Computed values

Task: estimate the r2SCAN+rVV10 result for a surface O atom (bonded to H and Si, and to W of the adsorbate; donating an H bond to O; 0.3 Å below the adsorbate-free surface's top heavy atom) beside the adsorbed product of the step O-WF5* + Si2H6 → O-WHF4* + SiH2(SiH3)F (earlier: WF6 binds at O-H and loses F as HF) on OH-terminated α-cristobalite SiO2(101) bearing 4.9 single Si–OH groups per square nanometer (adsorbate coverage of 0.61 per nm²) (remark: the product may have lower forms).
Answer: r(O-H) 0.98 Å, r(O-Si) 1.66 Å, oxygen–tungsten bond distance to the adsorbate 2.55 Å and r(H···O) as hydrogen-bond donor 2.05 Å